Task: estimate the r²SCAN+U result for Mn$_2$InGaO$_6$ [R3].
Answer: average partial charge on manganese by Bader partitioning 1.79 e, average partial charge on indium by Bader partitioning 1.95 e, average partial charge on gallium by Bader partitioning 2.00 e and average partial charge on oxygen by Bader partitioning -1.25 e

Q: What does r2SCAN give for RhPtIn [P6$_3$/mmc]?
A: The average partial charge on rhodium by Bader partitioning is -0.35 e, the average partial charge on platinum by Bader partitioning is -0.53 e and the average partial charge on indium by Bader partitioning is 0.88 e.

Task: estimate the r2SCAN result for LaPt2Ge [Pnma].
Answer: average partial charge on lanthanum by Bader partitioning 1.64 e, average partial charge on platinum by Bader partitioning -0.94 e and average partial charge on germanium by Bader partitioning 0.23 e

Q: What does r²SCAN+U give for ZnCoO(PO$_4$) [P$\bar{1}$]?
A: The average partial charge on zinc by Bader partitioning is 1.42 e, the average partial charge on cobalt by Bader partitioning is 1.73 e, the average partial charge on phosphorus by Bader partitioning is 3.87 e and the average partial charge on oxygen by Bader partitioning is -1.40 e.